Simulation summary

formula	symmetry	case	theory	remark	result
C-type Y2O3	-	nitrogen-silicon pair (NO–SiY), charge +2, on the Y site with 6 O at 2.25 to 2.33 Å, atom: Y with 5 O at 2.17 to 2.27 Å and 1 N at 2.41 Å, 2.4 Å from the defect	HSE06 ΔSCF on r²SCAN geometries	such values missed their lab check, which had only other elements	core-level Y 3d binding-energy shift (relative to the same site in the perfect crystal) 0.48 eV; core-level Y 3d binding-energy shift (relative to the mean over Y's sites in the perfect crystal) 0.45 eV
the gas-phase protolysis TiBr3I + HI → TiBr2I2 + HBr	-	-	r²SCAN-D4//ωB97X-D3(BJ)	the same calculation in ωB97M-V missed its lab check on activation energies	activation enthalpy at 298 K (from separated reactants, singlet path) 50.7 kJ/mol
HfO2	Pca21	Ti on Hf's site next to interstitial H, charge -3, spin 1, about C1 symmetry, nucleus: Ti with 7 O at 2.18 to 2.41 Å, part of the defect and with the most spin	r²SCAN on HSE06 geometries	transition-metal guests' couplings missed their lab check; much of the isotropic part may be the PAW potential's error; the electron may be partly the host's own; the orbital term is left out, and may be large; in a test radical the isotropic part was over 25% off the all-electron value	isotropic ⁴⁷Ti hyperfine coupling a 19.4 MHz
MoO2Cl2/Ru(10-10), clean surface	-	coverage 1.09 per nm², reacted: split into MoO2Cl (on Ru) and Cl (on Ru), 1 Mo-Cl bond opened	rev-vdW-DF2	the same calculation in r2SCAN+rVV10 missed its lab check; other products may be lower	reactive adsorption energy from the gas (negative if exothermic) -4.55 eV
Cu	Fm-3m	solute element Pd at the (111)-oriented free surface, close-packed, square-faceted A steps separated by 12.4 Å terraces on unreconstructed vicinal (557), one Pd for every 7.6 Å of step	PBEsol	the same calculation in r2SCAN+rVV10 missed its lab check; the binding is too near zero to tell its sign	binding energy to the step (from its best terrace site to its best step site, positive if it gathers at steps) 0.05 eV; change in the step energy per length (on moving the Pd from the terrace to the step) -7 meV/Å; log10 of the ratio of its best step site's occupancy to its best terrace site's (dilute Boltzmann estimate at 25 °C) 0.9; log10 of the ratio of its best step site's occupancy to its best terrace site's (dilute Boltzmann estimate at 200 °C) 0.6; log10 of the ratio of its best step site's occupancy to its best terrace site's (dilute Boltzmann estimate at 400 °C) 0.4
B1 MgO	-	Sn_{i} migration, path: the lowest for long-range travel, charge +4	r2SCAN	not checked against measurements	migration barrier at a hydrostatic volume change of -1.5% 3.513 eV; migration barrier at a hydrostatic volume change of +1.5% 3.224 eV; migration barrier at -2% biaxial strain in the (001) plane in the most favourable orientation 3.282 eV; migration barrier at +2% biaxial strain in the (001) plane in the most favourable orientation 2.573 eV; migration barrier at -1% strain under uniaxial stress along [110] in the most favourable orientation 3.339 eV; migration barrier at +1% strain under uniaxial stress along [110] in the most favourable orientation 3.100 eV
[Ge(C4H4O6)(H2O)] dissolved in water	-	distorted trigonal pyramidal, singlet, ligand bound by 1 alcohol O and 1 carboxyl O, protonated at alcohol O and carboxyl O; ligand, in any protonation state: L-tartrate	B3LYP-D4/C-PCM with no outer waters	-	highest harmonic wavenumber 3788 cm-1
bixbyite In2O3	Ia-3	Cd on In's site, on the In site with 6 O neighbours at a mean 2.19 Å, net spin 2 μB at charge +1 and 1 μB at charge 0	r2SCAN	the same atoms are lower as another defect; such energies were too low in their lab check	vertical emission energy if radiative (electron capture at charge +1) 1.28 eV